O at an interstitial site in low-density amorphous InGaZnO4, ρ = 5.24 g cm⁻³, site with a peroxide configuration at q = 0, O–Ga and O–Zn bonds of 1.89 and 2.11 Å on one O and 1.93 and 2.18 Å on the other, respectively by HSE06 (relaxed in HSE06) (remark: a learned potential made the glass; not checked against measurements, and a related check on crystals missed; one site in one model; a lower form of another sort isn't counted) => (0/-1) thermodynamic transition level below the conduction band edge 0.32 eV, (-1/-2) thermodynamic transition level below the conduction band edge 1.94 eV, (0/-1) thermodynamic transition level above the valence band edge 2.22 eV, (-1/-2) thermodynamic transition level above the valence band edge 0.61 eV